Computed values

compound, system, method, remark, result
"NH2/NH-terminated amorphous Si3N4 (4.3 NH2/nm², 4.3 NH/nm²)", "p-toluidine adsorbed, lateral cell area 1.16 nm², under 10 Pa of gas", transition-state theory on rev-vdW-DF2//r²SCAN+rVV10, not checked against measurements; one patch of a glass that a learned potential made; the slab has a lower form, "log10 of the equilibrium fractional coverage by the intact molecule, ignoring reactions (250 °C) -6.8"
clean Ru(0001) surface, "RuO4 adsorbed on a full inhibitor layer of ethanol (bound by EtOH → C2H5O* + ½ H2; 5.7 per nm²), less one molecule per cell,, lateral cell area 1.57 nm², under 10 Pa of gas", transition-state theory on rev-vdW-DF2//r²SCAN+rVV10, "not checked against measurements; the adsorbed precursor is ionized, so this holds only at about one per cell; with estimated vibrations", "log10 of the equilibrium fractional coverage by the intact molecule, ignoring reactions (250 °C) -3.2"
non-crystalline SiO2 with 4.1 surface OH groups per square nanometer, "tetrakis(dimethylamido)hafnium adsorbed on a full inhibitor layer of butanoic acid (bound by nPrCOOH + OH* → C4H7O2* + H2O; 3.4 per nm²), less one molecule per cell,, lateral cell area 1.45 nm², under 10 Pa of gas", transition-state theory on r²SCAN+rVV10, not checked against measurements; one patch of a glass that a learned potential made; the slab has a lower form; with estimated vibrations, "log10 of the equilibrium fractional coverage by the intact molecule, ignoring reactions (250 °C) -9.4"
clean Mo(110) surface, "MoOCl4 adsorbed on a full inhibitor layer of acetic acid (bound by AcOH → C2H3O* + O* + ½ H2; 3.9 per nm²), less one molecule per cell,, lateral cell area 1.54 nm², under 10 Pa of gas", transition-state theory on r²SCAN+rVV10, not checked against measurements; with estimated vibrations, "log10 of the equilibrium fractional coverage by the intact molecule, ignoring reactions (400 °C) 0.0"
clean W(110) surface, "H2O adsorbed on a full inhibitor layer of methoxytrimethylsilane (bound by SiMe3(OMe) → SiC4H11O* + ½ H2; 2.7 per nm²), lateral cell area 1.48 nm², under 10 Pa of gas", transition-state theory on optB88-vdW//r²SCAN+rVV10, r2SCAN+rVV10 missed its lab check on layers' densities and losses; some of the layer's molecules broke further as it was packed, "log10 of the equilibrium fractional coverage by the intact molecule, ignoring reactions (250 °C) -8.9"
non-crystalline Al2O3 with 7.2 surface OH groups per square nanometer, "MoCl5 adsorbed on a full inhibitor layer of bis(dimethylamino)dimethylsilane (bound by SiMe2(NMe2)2 + H* → SiC4H12N* + C2H7N; 1.8 per nm²), lateral cell area 1.11 nm², under 10 Pa of gas", transition-state theory on HSE06-D3(BJ)//r²SCAN+rVV10, not checked against measurements; it binds more strongly between the inhibitors; one patch of a glass that a learned potential made; the slab has a lower form; with estimated vibrations, "log10 of the equilibrium fractional coverage by the intact molecule, ignoring reactions (400 °C) -8.6"
non-crystalline HfO2 with 6.7 surface OH groups per square nanometer, "bis(2,4-dimethylpentadienyl)ruthenium adsorbed, lateral cell area 1.19 nm², under 10 Pa of gas", transition-state theory on optB88-vdW//r²SCAN+rVV10, not checked against measurements; one patch of a glass that a learned potential made, "log10 of the equilibrium fractional coverage by the intact molecule, ignoring reactions (250 °C) -0.2"
clean Cu(111) surface, "tricarbonyl(trimethylenemethane)ruthenium adsorbed on a full inhibitor layer of iodoethane (bound by EtI → C2H5* + I*; 2.7 per nm²), less one molecule per cell,, lateral cell area 1.48 nm², under 10 Pa of gas", transition-state theory on rev-vdW-DF2//r²SCAN+rVV10, not checked against measurements; with estimated vibrations, "log10 of the equilibrium fractional coverage by the intact molecule, ignoring reactions (250 °C) -8.5"
a-WO3 with 4.1 OH/nm² (W native oxide model), "MoO2Br2 adsorbed, lateral cell area 1.46 nm², under 10 Pa of gas", transition-state theory on rev-vdW-DF2//r²SCAN+rVV10, not checked against measurements; one patch of a glass that a learned potential made, "log10 of the equilibrium fractional coverage by the intact molecule, ignoring reactions (250 °C) -8.6"
"O-covered TiN(111) (1 ML O in the sites the next N layer would occupy), 1/3 of the O carrying H", "HfCl4 adsorbed on a full inhibitor layer of trimethoxy(propyl)silane (bound by Si(nPr)(OMe)3 + H* → SiC5H13O2* + CH4O; 1.8 per nm²), lateral cell area 1.62 nm², under 10 Pa of gas", transition-state theory on rev-vdW-DF2//r²SCAN+rVV10, not checked against measurements; with estimated vibrations, "log10 of the equilibrium fractional coverage by the intact molecule, ignoring reactions (250 °C) -8.7"